Computed values

When Ga₄ZrSc [Immm, #71] is calculated with r2SCAN meta-GGA, the wavelength (dip in reflectance) is 560 nm and the reflectance (dip in reflectance) is 50 %.

When Au₈Cu₂Ge [Immm, #71] is calculated with r2SCAN meta-GGA, the nearest neighbours (Cu–Au) is 2.67 Å and the nearest neighbours (Au–Ge) is 2.69 Å.

When Zn₄Ca₃ [Cmcm, #63] is calculated with r2SCAN meta-GGA, the width of hyperbolic range is 0.00 eV and the mean interband ε2 from 800 to 2500 nm is 39.

When InRh₂Y₆ [Immm, #71] is calculated with r2SCAN meta-GGA, the reflectance (450 nm) is 49 %, the reflectance (550 nm) is 56 %, the reflectance (633 nm) is 53 % and the reflectance (650 nm) is 54 %.

When NiPd6Al [Cmmm] is calculated with r2SCAN meta-GGA, the mean Bader charge (Ni) is 0.41 e, the mean Bader charge (Pd) is -0.39 e and the mean Bader charge (Al) is 1.93 e.

We ran r2SCAN+rVV10 on Ca₃SrSe₄ [P4/mmm, #123] and found that its bulk over shear modulus is 1.47, its longitudinal sound speed is 4.95 km/s, its transverse sound speed is 2.95 km/s, its mean sound speed is 3.27 km/s, its Debye temperature is 324 K and its minimum lattice thermal conductivity is 0.67 W/(m K).

We ran r2SCAN meta-GGA on Hg₂RbFr₃F₉ [P-3m1, #164] and found that its nearest neighbours (Hg–F) is 2.19 Å, its nearest neighbours (Rb–F) is 2.63 Å and its nearest neighbours (Fr–F) is 3.24 Å.

We ran r2SCAN+rVV10 on FrMg4Sb3 [P4/mmm] and found that its hole mass (in the ab plane) is 1.4 m_e and its hole mass (along c) is 0.69 m_e.

We ran r2SCAN meta-GGA on NpU₃Na₃N₈ [R-3m, #166] and found that its sizes of spin moments (with spin-orbit coupling, U) is 0.82 μB and its sizes of spin moments (with spin-orbit coupling, Np) is 0.98 μB.

We ran r2SCAN meta-GGA on Ga₂Nb₃HfC₂ [P3m1, #156] and found that its shear modulus is 112 GPa, its Young's modulus is 279 GPa, its Poisson ratio is 0.24, its density is 8.69 g/cm³, its hydrostatic bulk modulus is 180 GPa and its universal anisotropy index is 0.13.

We ran r2SCAN meta-GGA on Ba₂ScCmO₆ [Fm-3m, #225] and found that its volume is 15.2 Å³/atom.

We ran r2SCAN meta-GGA on Ta₂TiB₆ [P6/mmm, #191] and found that its calculated band gap with spin-orbit coupling is 0.00 eV.